Computed values

A C atom (in C6H18N3Sn; bonded to 3 H and N; one of 6 alike) of the adsorbed product of the step Si-H* + Sn(NMe2)4 → Si-Sn(NMe2)3* + HNMe2 on Si0.5Ge0.5(100)-(2×1), with one H on each dimer atom (coverage 0.82 per nm²) was studied in r2SCAN ΔSCF on r2SCAN+rVV10 geometries (remark: its lab check passed, but had no case like this; one random arrangement of the alloy; the product may have lower forms), where its C 1s binding energy (referenced to the vacuum level of the adsorbate-free surface, calibrated to one measured line) equals 289.83 eV.